Simulation summary

the dissociation of adsorbed CHNH into adsorbed CH and NH on the Al/Ni-terminated NiAl(110) surface bearing 5.3 Al(CH$_3$) per nm² (supercell area of 0.94 nm²) was studied in harmonic transition-state theory on r2SCAN+rVV10//rev-vdW-DF2 (remark: the same calculation in rev-vdW-DF2 missed its lab check on clean surfaces' barriers; an adsorbed state may be short-lived), where its 300 °C reverse rate constant per site at unit coverages, log10(k/s⁻¹) equals 0.7.